With RPBE on r2SCAN geometries, we obtain for Co migration by the interstitial mechanism in TaC [Fm-3m] (remark: not checked against measurements) a migration energy for three-dimensional diffusion of 2.38 eV and a highest saddle-point energy along the Co diffusion path relative to bulk Co of 6.95 eV.

With DFT-PBEsol, we obtain for a vacant Rh site on the (100) surface of B20-phase RhSi with mixed Rh/Si termination (most stable termination, unreconstructed) (remark: the same calculation in r2SCAN missed its lab check on pure metals' adatoms) an activation energy for migration along the faster of two orthogonal surface axes of 2.30 eV, an activation energy of diffusion, formation plus migration (along the faster of two perpendicular surface axes, stoichiometric crystal at 300 °C) of 3.41 eV, a migration energy along the slower of two perpendicular surface directions of 2.57 eV and an activation energy of diffusion, formation plus migration (along the slower of two perpendicular surface axes, stoichiometric crystal at 300 °C) of 3.68 eV.

With DFT-PBEsol, we obtain for the Al adatom on Al-terminated θ-CuAl2(001) (most stable termination, unreconstructed) (remark: the same calculation in r2SCAN missed its lab check on pure metals' adatoms) a migration energy E$_{m}$ of 0.50 eV, an activation energy Q for diffusion, formation plus migration, at exact stoichiometry and 300 °C of 1.03 eV and a migration barrier counted from the lowest metastable state on its path of 0.08 eV.

Calculations on diffusion of the Si self-interstitial along the Σ5 (310)[001] symmetric tilt grain boundary in fluorite NiSi2 with DFT-r2SCAN (remark: not checked against measurements; the defect's lowest form includes an antisite, and might come apart) yield a migration energy along [001] of 1.19 eV.

With DFT-PBEsol, we obtain for Sn migration by the vacancy mechanism in wurtzite AlN [P63mc] (path: the lowest for long-range travel within one plane, on Al's site, paired with a vacancy of Al, charge -2) (remark: not checked against measurements) a diffusion energy barrier of 2.50 eV.

With DFT-PBEsol, we obtain for diffusion of the Ni self-interstitial along the coincidence interface of NiAl(110) with bcc Ta(110) (2:3 coincidence cell, rotation angle 0°, Ta strained by 0.1% and 0.1%) (remark: the same calculation in r2SCAN missed its lab check; an idealized interface; a path might leave an antisite behind; may depend on the cell's width) a migration energy along [1$\bar{1}$0] of 2.13 eV, an excess migration barrier over bulk for the easiest direction of 0.20 eV and a migration barrier in the easiest direction minus the bulk's, plus the segregation energy of -2.95 eV.

With RPBE, we obtain for diffusion of the Sc self-interstitial along the coincidence interface of Al3Sc(111) with N-terminated TiN(111) (commensurate 1:4 interface supercell, rotated 0°, TiN strained -3.4%/-3.4%) (remark: the same calculation in r2SCAN missed its lab check; an idealized interface; the defect's lowest form includes an antisite, and might come apart; a path might leave an antisite behind) a migration energy along [10$\bar{1}$] of 2.40 eV, a migration energy along [$\bar{1}$2$\bar{1}$] of 2.40 eV, an excess migration barrier over bulk for the easiest direction of 1.61 eV and a migration barrier in the easiest direction minus the bulk's, plus the segregation energy of -0.24 eV.

With PBEsol on r2SCAN geometries, we obtain for W migration by the vacancy mechanism in NbC [Fm-3m] (on Nb's site, paired with a vacancy of Nb) (remark: not checked against measurements; the ideal crystal is unstable in this method; activation energies built on it missed their lab check) a migration energy for three-dimensional diffusion of 5.03 eV and an energy of the highest solute–vacancy exchange transition state above the lowest-energy solute–vacancy pair of 4.95 eV.

Calculations on Al_Y-V_Y pair in Al-Y compound Al$_{2}$Y [Fd$\bar{3}$m, #227] with RPBE (remark: the same calculation in r2SCAN missed its lab check on diffusion in compounds) yield a diffusion energy barrier of 1.35 eV and a sum of defect formation energy and migration barrier, stoichiometric crystal at 300 °C of 4.63 eV.

Calculations on interstitial vanadium diffusion in hafnium oxide (HfO$_{2}$) [Pca2$_{1}$, #29] (path: the lowest for long-range travel along one line, charge +2) with DFT-PBEsol (remark: depends on the cell's size; not checked against measurements) yield a diffusion energy barrier of 2.78 eV and a migration volume (positive if pressure raises the barrier) of -3.0 Å^3.

With DFT-PBEsol, we obtain for $\mathrm{V_{C}}$-mediated $\mathrm{O_{C}}$ diffusion in rock-salt TiC [Fm$\bar{3}$m, #225] (path: the lowest for long-range travel) (remark: not checked against measurements) a diffusion energy barrier of 3.23 eV.

With optB86b-vdW on r2SCAN geometries, we obtain for Si diffusion via vacancies in titanium nitride (TiN) [Fm$\bar{3}$m, #225] (Ti-site substitutional–vacancy pair, vacancy also on the Ti site) (remark: not checked against measurements; activation energies built on it missed their lab check) a migration energy for three-dimensional diffusion of 3.70 eV and an energy of the highest solute–vacancy exchange transition state above the lowest-energy solute–vacancy pair of 1.64 eV.

Calculations on $\mathrm{V_{Co}}$-mediated $\mathrm{Si_{Co}}$ diffusion in hcp Co (path: the lowest for long-range travel within one plane) with RPBE yield a diffusion energy barrier of 0.68 eV.

With DFT-PBEsol, we obtain for Pt_Al-V_Al pair in Pt-Al compound Pt$_{2}$Al$_{3}$ [P$\bar{3}$m1, #164] (remark: the same calculation in r2SCAN missed its lab check on diffusion in compounds; its lowest form is 2 × Al vacancy plus Pt interstitial) an activation energy for migration within the ab plane of 1.19 eV, an activation energy for diffusion in the basal plane (formation + migration), stoichiometric crystal at 300 °C of 5.34 eV, a basal-plane migration barrier relative to the lowest metastable state on the path of 1.07 eV and an E$_{sp}$ − E$_{unrec}$ (⊥ c), saddle point minus unreconstructed defect of 0.96 eV.

With DFT-r2SCAN, we obtain for the Si adatom on Si-terminated CsCl-type OsSi(111) (ideal cut, lowest-energy termination) (remark: this method missed its lab check on pure metals' adatoms; this ideal face wouldn't be stable in equilibrium; uses lower magnetic states in which it wasn't relaxed) a migration energy E$_{m}$ of 0.62 eV.

Calculations on $\mathrm{Si_{i}}$ diffusion in Ti$_{2}$CN [I4$_{1}$/amd, #141] (alloy with an ordered atomic arrangement) with RPBE on r2SCAN geometries (remark: not checked against measurements) yield a migration energy along [100] of 1.42 eV, a migration energy for three-dimensional diffusion of 2.49 eV and a highest saddle-point energy along the Si diffusion path relative to bulk Si of 7.95 eV.